| formula | case | method | remark | log10 of the zero-point-corrected forward rate per second (at 125 °C) | log10 of the zero-point-corrected forward rate per second (at 400 °C) |
|---|---|---|---|---|---|
| near-interface regular In–O bond, a-Al₂O₃ on a-InGaZnO₄ | 2.0 Å into the amorphous InGaZnO4 from interface 1, total charge 0, reaction: In-O + NH3 → In-NH2 + H-O | HISS + transition-state theory with a kT/h prefactor | one path at one site in one model; the bonds that change differ from those named; an end point may not be fully relaxed; more than one step, with one saddle converged; not checked against measurements | 3.2 | 7.4 |
| O vacancy near the interface of SiO₂ on polar 4H-SiC surfaces | 0.9 Å into the amorphous SiO2 from interface 1, the Si face, (0001), of 4H-SiC against SiO2, total charge +1, reaction: Si-H-Si → Si-Si + H on a nearby anion | HSE06 + transition-state theory with a kT/h prefactor | one path at one site in one model; not checked against measurements | -16.7 | -4.3 |